Crystal & Space group & System & Theory & Electronic density of states near the Fermi level (within about 0.2 eV) [states/eV per atom] & Spin polarization near the Fermi level [%] & Highest spin magnetic moment among all atomic sites [μ_B] \\
\hline
CuNa2O2 & Immm, #71 & (010)-oriented surface, 9.1 Å slab & DFT-r2SCAN & 0.110 & 99.77 & 0.576 \\